DFT results

a calculation of effective masses (r2SCAN on HSE06's structure, without spin-orbit coupling) predicts that BaHfN2 (P4/nmm) has a mean hole mass in r2SCAN of 0.79 mₑ, a density-of-states mass of the electrons of 1.04 mₑ, an electron mass in the lightest direction of 0.23 mₑ, an electron mass in the heaviest direction of 24.51 mₑ, an electrons' distance to the next band at their edge of 0.05 eV and a density-of-states mass of the holes of 3.02 mₑ.